Computed values

| crystal | symmetry | method | result |
|---|---|---|---|
| InCaRbF$_6$ | No. 74 | DFT-r2SCAN | magnitude of the Ca quadrupole coupling constant 3.15 MHz; position of the highest-frequency peak in the calcium NQR spectrum 0.654 MHz; main component V$_{zz}$ of the EFG tensor at In 6.04 ×10²¹ V/m²; EFG asymmetry (In) 0.53; magnitude of the In quadrupole coupling constant 113 MHz; position of the highest-frequency peak in the indium NQR spectrum 18.4 MHz |
| Al$_3$RuY$_2$ | No. 194 | DFT-r2SCAN | reflectivity at 450 nm 49 %; reflectivity at 550 nm 55 %; reflectivity at 633 nm 54 %; reflectivity at 650 nm 54 % |